Calculated properties

Q: What does optB88-vdW//rev-vdW-DF2 give for dissociation of cyclo[CH₂CH₂CH₂CH₂CH₂]* into cyclo[CH₂CH₂CH₂CH₂CH]* and H* on the Ni-terminated (100) slab of δ-Ni₂Si (b < a < c) (remark: not checked against measurements)?
A: The reaction energy (each species adsorbed separately) is 0.43 eV.

Q: What does HISS give for interstitial H near the interface of Al2O3 on As-terminated In0.5Ga0.5As(001) (1.6 Å into the In0.5Ga0.5As from interface 2, the lower As-terminated (001) face of In0.5Ga0.5As against Al2O3, bonded to 1 As at charge +1, bonded to 1 As at charge -1, Fermi level at the VBM of In0.5Ga0.5As, against H2 molecules) (remark: one site in one model; not checked against measurements)?
A: The formation energy (charge +1) is -0.45 eV and the formation energy (charge 0) is 0.30 eV.